Computed values

Calculations on gaseous GeOCl (name: chlorooxogermanium) with ωB97M-V//ωB97X-D3(BJ) (remark: spin-contaminated) yield a Ge 4s share of the orbital emptied by vertical ionization of 33 %, a Cl 3p share of the orbital emptied by vertical ionization of 29 %, a Ge 4p share of the orbital emptied by vertical ionization of 20 %, a O 2p share of the orbital emptied by vertical ionization of 13 % and a root-mean-square radius of the orbital emptied by vertical ionization of 1.8 Å.
Calculations on the reaction Ru(MeCp)2(g) + 5 chd(g) → Ru(s) + 5 C6H6(g) + 6 C2H4(g) (chd: 1,3-cyclohexadiene) with ωB97M(2) with measured sublimation enthalpies (remark: the same calculation in ωB97M-V missed its lab check) yield a reaction enthalpy at 298 K of 0.90 eV.
Calculations on the gas-phase dissociative electron attachment e⁻ + Ta(NtBu)H2 → Ta(NtBu)H + H⁻ with CCSD(T)//ωB97X-D3(BJ) (remark: not checked against measurements; a ground state's spin is unsure; lacks the spin-orbit correction) yield a thermochemical threshold energy at 0 K of 2.59 eV.
With DFT-HSE06, we obtain for Bi on Hf's site in monoclinic HfO2 in P21/c (in its lowest form at each charge) (remark: not checked against measurements) a change in formation energy at a hydrostatic volume change of -1.5% (charge +1, Fermi level at the valence band top) of 41 meV, a change in formation energy at a hydrostatic volume change of +1.5% (charge +1, Fermi level at the valence band top) of -66 meV, a change in formation energy at -2% biaxial strain in the (001) plane (charge +1, Fermi level at the valence band top) of -52 meV, a change in formation energy at +2% biaxial strain in the (001) plane (charge +1, Fermi level at the valence band top) of -39 meV, a change in formation energy at -1% strain under uniaxial stress along [100] (charge +1, Fermi level at the valence band top) of -24 meV and a change in formation energy at +1% strain under uniaxial stress along [100] (charge +1, Fermi level at the valence band top) of 19 meV.
With DFT-r2SCAN, we obtain for NbN in Fm-3m (in shear on (111) along [11-2], other stresses relaxed) (remark: in r2SCAN the structure is unstable, or nearly so, even before it's strained) a strain normal to the plane (at 1.4% shear strain) of 0.0 %, a strain normal to the plane (at 3.5% shear strain) of 0.1 %, a strain normal to the plane (at 7% shear strain) of 0.7 %, a strain normal to the plane (at 8.8% shear strain) of 1.2 %, a strain normal to the plane (at 9.4% shear strain) of 1.5 % and a strain normal to the plane (at 10.5% shear strain) of 2.1 %.
With BEEF-vdW on rescaled rev-vdW-DF2 geometries, we obtain for Ge-doped Ir(111) (one substitutional dopant, site 2.2 Å below the surface) (remark: the same calculation in rev-vdW-DF2 missed its lab check on pure metals) a substitution energy (Ge taken from solid Ge, Ir returned to solid Ir) of 0.23 eV and a segregation energy (from the like site 4.4 Å deep, negative if this site is favored) of -0.34 eV.
With r2SCAN+rVV10, we obtain for an unsupported (100) nanosheet comprising 6 cationic layers of orthorhombic Pca21-Hf0.5Zr0.5O2 (polar axis c, Hf and Zr in alternate planes, with 1 × (3 O replaced by 2 N) on each face per 26 Å² cell) (remark: not checked against measurements) a mean cation Bader charge in cation layer 1 (counted from the polarization's positive face) of 2.46 e, a mean cation Bader charge in cation layer 2 (counted from the polarization's positive face) of 2.53 e, a mean cation Bader charge in cation layer 3 (counted from the polarization's positive face) of 2.67 e, a mean cation Bader charge in cation layer 4 (counted from the polarization's positive face) of 2.67 e, a mean cation Bader charge in cation layer 5 (counted from the polarization's positive face) of 2.57 e and a mean cation Bader charge in cation layer 6 (counted from the polarization's positive face) of 2.46 e.
Calculations on the reaction Ni(Me-amd)2* → Ni(CH3NC(CH3)NCH2)(Me-amd)* + H* on Al/Ni-terminated NiAl(110) (Me-amd: N,N'-dimethylacetamidinate) with harmonic transition-state theory on r2SCAN+rVV10//rev-vdW-DF2 (remark: the same calculation in rev-vdW-DF2 missed its lab check on barriers) yield a log10 of the forward rate constant in s⁻¹ (200 °C) of 3.4, a log10 of the forward rate constant in s⁻¹ (300 °C) of 4.9, a log10 of the forward rate constant in s⁻¹ (400 °C) of 6.0, a log10 of the backward rate constant in s⁻¹ (300 °C, per site at unit coverages) of 5.4 and a log10 of the reaction probability per collision from the gas (300 °C) of 0.0.